Simulation summary

freestanding (001)-oriented tetragonal ZrO2 (P42/nmc) thin film with a thickness of 4 cation layers, indexed on a 3.6 × 3.6 × 5.2 Å cell, in-plane lattice relaxed, with areas as cut, bare / PBEsol on r2SCAN+rVV10 geometries (remark: not checked against measurements; the film left that phase as it relaxed, and what it became depends on the search) / excess energy per surface area (mean of both faces, relative to the crystal): 0.885 J/m² / energy relative to the bulk monoclinic (P21/c) phase: 435.6 meV per cation / magnitude of the difference between its faces' vacuum levels: 0.00 eV
a free-standing (011) film of 4 cation layers cut from polar orthorhombic (Pca21) HfO2, polar axis c, bare / PBEsol on r2SCAN+rVV10 geometries (remark: not checked against measurements; includes the effect of the field from its faces' net charge; it may have no barrier to the lower form; only metastable) / excess energy per surface area (mean of both faces, relative to the crystal): 1.747 J/m² / energy relative to the bulk monoclinic (P21/c) phase: 1072.3 meV per cation
free-standing Hf0.5Zr0.5O2 slab (parent phase: polar orthorhombic Pca21, orientation: (001), cation layers: 6), polar axis c, Hf and Zr in alternate planes, in-plane lattice relaxed, with areas as cut, bare, faces named by its polarization as cut / one-shot HSE06 on r2SCAN+rVV10 orbitals and geometries (remark: not checked against measurements; the film left that phase as it relaxed, and what it became depends on the search) / excess energy per surface area (mean of both faces, relative to the crystal): 0.816 J/m² / energy relative to the bulk monoclinic (P21/c) phase: 291.2 meV per cation